DFT results

Within r2SCAN+U+rVV10, MnInGaS4 (No. 156) is found to have a max. atomic moment of 4.14 μ_B, a net magnetization of 0.00 T, an absolute value of the spin polarization at E_F of 0.00 % and a ferromagnetic stabilization energy relative to the lowest competing magnetic order of -71 meV per magnetic atom. VNi12CuZn2 (No. 139) was studied in r2SCAN, where its shear modulus G equals 95 GPa and its E equals 247 GPa. Na3TlLa4Se8 (No. 166) was studied in an optimally tuned hybrid (PBE-based), where its tuned short-range Fock exchange fraction α equals 34.2 % and its quadratic spread of the Wannier function used to tune the functional equals 4.08 Å². Within r2SCAN, Ca4PtGe3 (Imm2) is found to have an atomic volume of 25 Å^3/atom. BaScHf3Ta2Sb3S18 (P321) was studied in r2SCAN, where its atomic volume equals 30 Å^3/atom. Within r2SCAN+U, Na2NiIrO6 (No. 146) is found to have a shear modulus G of 45 GPa and an E of 116 GPa. Within RPBE, Ga17As15(110) surface (No. 217) (remark: relaxed again to a volume 9% larger than its try's) is found to have a DFT-RPBE adsorption energy E_ads of H of 0.37 eV. The (01-11) surface of BaSr2As2 (P-3m1) was studied in r2SCAN, where its E_surf equals 0.5 J m⁻². Ga2Te3 (Imm2) was studied in r2SCAN, where its shear modulus G equals 17 GPa and its E equals 42 GPa. Within r2SCAN+rVV10, InMo3Re3Te6Se2 (No. 146) is found to have a ΔE_f of -0.3 eV/atom. In2WO4 (No. 5) was studied in r2SCAN+rVV10, where its theoretical E_g^dir equals 2.43 eV. Ir5PtIn3GeS4 (P2) was studied in HSE06, where its net magnetization equals 0.0 μB/atom. Within r2SCAN+U, YBi3O6 (No. 13) is found to have an atomic volume of 17 Å^3/atom. Within r2SCAN, Li3Ca2PN4(100) surface (No. 11) is found to have an E_surf of 1.1 J m⁻². CdSc2Se4 (No. 227) was studied in r2SCAN, where its mass per unit volume equals 4.80 g/cm3, its energy relative to competing phases equals -4 meV atom⁻¹ and its cohesive energy equals 4.38 eV/atom. Within r2SCAN, the (211) surface of BeCr2O4 (Pnma) (remark: may be polar) is found to have an E_surf of 2.0 J m⁻². Within r2SCAN, BePtBr6(100) surface (No. 20) is found to have an IP of 6.9 eV. CeGaO3 (No. 62) was studied in r2SCAN (remark: the magnetic order is undecided), where its net magnetization equals 0.2 μB/atom. Ca3Pt2 (No. 12) was studied in r2SCAN, where its bulk modulus B_0 equals 50 GPa. W4CoSi2 (Cmmm) was studied in r2SCAN, where its net magnetization equals 0.0 μB/atom. Within r2SCAN+rVV10, LaN(100) surface (No. 129) is found to have an E_surf of 0.8 J m⁻². Within r2SCAN, CaRe9Ru50 (Pm) is found to have a shear modulus G of 194 GPa and an E of 487 GPa. Within r2SCAN, helium in an interstitial position (He_i) in Y5Ni10Cu2 (No. 44) (remark: in a cell of 17 atoms) is found to have an E_b of one added He atom of -0.99 eV and a relaxation volume of one He interstitial of 2.6 Å^3. Ca2Ir5Ga2(01-12) surface (No. 166) was studied in r2SCAN, where its E_surf equals 1.7 J m⁻².